First-principles data

At the r²SCAN level, the recoil ejection of NH from the surface of GaN(10-10) with every top-layer Ga capped by one OH group and every top-layer N capped by one H (surface-normal impulse toward the vacuum on all of NH, linked to the slab by 3 N–Ga bonds, its N located 2.22 Å below the uppermost atom, 0.99 nm² cell at 0 K) (remark: on a coarse k-mesh that may miss the band edges) shows a calculated bandgap (E_g) of the slab model before recoil momentum is imparted of 2.89 eV.